DFT results

compound	case	functional	remark	longest Ti-Br bond length within the adsorbate [Å]
TiBr4 adsorbed on Al-terminated γ-TiAl(110) precovered with 6.6 C2H5 per nm²	1.37 nm² cell	rev-vdW-DF2	the surface itself rearranges; the program warned about an electronic state; may include a further rebuilding of the surface	2.35